DFT results

We ran RPBE ΔSCF on r²SCAN+rVV10 geometries on a B atom (in B2H5; bonded to 3 H and B, and to 2 Ru of the surface) of reacted B2H6 (split into B2H5 (on Ru) and H (on Ru)) on clean (0001) surface of ruthenium (0.99 nm⁻² coverage) (remark: its lab check passed, but had no case like this; other products may be lower) and found that its B 1s binding energy (referenced to the Fermi level, calibrated to one measured line) is 189.32 eV. When a B atom (in BCl3HHfO2; bonded to 2 O, and to O of the surface) of the adsorbed product of the step B-O-H* + HfCl4 → B-O-HfCl3* + HCl (earlier: BCl3 binds at O-H and loses Cl as HCl, then H2O replaces the grafted group's Cl with OH, releasing HCl (twice)) on low-cristobalite SiO$_{2}$ (101) facet terminated by single silanols at 4.9/nm² (0.61 nm⁻² coverage) is calculated with PBEsol ΔSCF on r²SCAN+rVV10 geometries (remark: its lab check passed, but had no case like this; the product may have lower forms), the boron 1s ionisation energy referred to the adsorbate-free surface's vacuum level after calibration against a single measured line is 198.76 eV. We ran HSE06 ΔSCF on r²SCAN+rVV10 geometries on a B atom (bonded to 3 Cl, and to O of the surface) of intact adsorbed BCl3 on clean amorphous InGaZnO$_{4}$ (0.86 nm⁻² coverage) (remark: its lab check passed, but had no case like this; one small patch, and a learned potential made the glass; partly dissociated, with a bond stretched by over 18%; at best metastable, as a reacted form is lower) and found that its boron 1s ionisation energy referred to the adsorbate-free surface's vacuum level after calibration against a single measured line is 199.00 eV. We ran RPBE ΔSCF on r²SCAN+rVV10 geometries on a B atom (in B2H3; bonded to 2 H and B, and to 2 Ir of the surface; one of 2 alike) of reacted B2H6 (split into B2H3 (on Ir) and 3 × H (on Ir)) on clean (111) surface of iridium (0.98 nm⁻² coverage) (remark: its lab check passed, but had no case like this; other products may be lower) and found that its B 1s binding energy (referenced to the Fermi level, calibrated to one measured line) is 189.00 eV. We ran r²SCAN ΔSCF on r²SCAN+rVV10 geometries on a B atom (in BCl2; bonded to 2 Cl, and to O of the surface) of the adsorbed product of the step O-H* + BCl3 → O-BCl2* + HCl on hydroxyl-covered (0001) face of alpha-Al$_{2}$O$_{3}$ bearing 15.3 bridged OH groups per square nanometre (0.73 nm⁻² coverage) (remark: its lab check passed, but had no case like this; the product may have lower forms; less sure, as electrons probably drifted into a level that the hole pulls down) and found that its boron 1s ionisation energy referred to the adsorbate-free surface's vacuum level after calibration against a single measured line is 197.56 eV.